Calculated properties

formula  theory  remark  result
glassy germanium-tellurium (45 at.% Ge and 55 at.% Te)  r²SCAN+rVV10  a learned potential made the glass; this method failed its lab check; its conductivities tend to be low  Allen-Feldman thermal conductivity (100 K) 0.159 W/(m K); Allen-Feldman thermal conductivity (150 K) 0.166 W/(m K); Allen-Feldman thermal conductivity (200 K) 0.169 W/(m K); Allen-Feldman thermal conductivity (250 K) 0.170 W/(m K); Allen-Feldman thermal conductivity (400 K) 0.171 W/(m K); Allen-Feldman thermal conductivity (500 K) 0.172 W/(m K)
glassy SiB0.314C1.314N0.229 (mass density 2.866 g cm⁻³)  r²SCAN+rVV10  a learned potential made the glass; this method failed its lab check; its conductivities tend to be low  Allen-Feldman thermal conductivity (100 K) 0.526 W/(m K); Allen-Feldman thermal conductivity (150 K) 0.866 W/(m K); Allen-Feldman thermal conductivity (200 K) 1.12 W/(m K); Allen-Feldman thermal conductivity (250 K) 1.30 W/(m K); Allen-Feldman thermal conductivity (400 K) 1.59 W/(m K); Allen-Feldman thermal conductivity (500 K) 1.68 W/(m K)
glassy Hf-Ta-Ge-O (cation ratio Hf:Ta:Ge = 41:37:22)  r²SCAN+rVV10  a learned potential made the glass; this method failed its lab check; its conductivities tend to be low  Allen-Feldman thermal conductivity (600 K) 0.822 W/(m K)
glassy Hf34.2Al4.2O35.1N26.5  r²SCAN+rVV10  a learned potential made the glass; this method failed its lab check; its conductivities tend to be low  Allen-Feldman thermal conductivity (600 K) 0.942 W/(m K)
glassy Al-Pb-Si-O (cation ratio Al:Pb:Si = 65:25:10)  r²SCAN+rVV10  a learned potential made the glass; this method failed its lab check; its conductivities tend to be low  Allen-Feldman thermal conductivity (100 K) 0.340 W/(m K); Allen-Feldman thermal conductivity (150 K) 0.503 W/(m K); Allen-Feldman thermal conductivity (200 K) 0.623 W/(m K); Allen-Feldman thermal conductivity (250 K) 0.710 W/(m K); Allen-Feldman thermal conductivity (400 K) 0.854 W/(m K); Allen-Feldman thermal conductivity (500 K) 0.900 W/(m K)
glassy Sn-In-Ga-Si-O (cation ratio Sn:In:Ga:Si = 29:28:26:17)  r²SCAN+rVV10  a learned potential made the glass; this method failed its lab check; its conductivities tend to be low  Allen-Feldman thermal conductivity (100 K) 0.391 W/(m K); Allen-Feldman thermal conductivity (150 K) 0.508 W/(m K); Allen-Feldman thermal conductivity (200 K) 0.585 W/(m K); Allen-Feldman thermal conductivity (250 K) 0.638 W/(m K); Allen-Feldman thermal conductivity (400 K) 0.722 W/(m K); Allen-Feldman thermal conductivity (500 K) 0.748 W/(m K)
glassy indium-germanium-arsenic-selenium (10 at.% In, 23 at.% Ge, 35 at.% As and 32 at.% Se)  r²SCAN+rVV10  a learned potential made the glass; this method failed its lab check; its conductivities tend to be low  Allen-Feldman thermal conductivity (100 K) 0.165 W/(m K); Allen-Feldman thermal conductivity (150 K) 0.177 W/(m K); Allen-Feldman thermal conductivity (200 K) 0.182 W/(m K); Allen-Feldman thermal conductivity (250 K) 0.184 W/(m K); Allen-Feldman thermal conductivity (400 K) 0.187 W/(m K); Allen-Feldman thermal conductivity (500 K) 0.188 W/(m K)
glassy (Hf0.52Ti0.26Zr0.22)O2  r²SCAN+rVV10  a learned potential made the glass; this method failed its lab check; its conductivities tend to be low  Allen-Feldman thermal conductivity (100 K) 0.410 W/(m K); Allen-Feldman thermal conductivity (150 K) 0.588 W/(m K); Allen-Feldman thermal conductivity (200 K) 0.725 W/(m K); Allen-Feldman thermal conductivity (250 K) 0.827 W/(m K); Allen-Feldman thermal conductivity (400 K) 0.993 W/(m K); Allen-Feldman thermal conductivity (500 K) 1.04 W/(m K)